rev-vdW-DF2 gives SiBr2I on Si-terminated C54-TiSi2(111) a d_min(Si–Ti), adsorbate Si to surface Ti of 2.57 angstrom, a shortest adsorbate-surface Si-Si bond length of 2.80 angstrom, a d_min(I–Si), adsorbate I to surface Si of 2.99 angstrom, a Br–Si bond length in the adsorbate of 2.30 angstrom and a Si–I bond length in the adsorbate of 2.64 angstrom.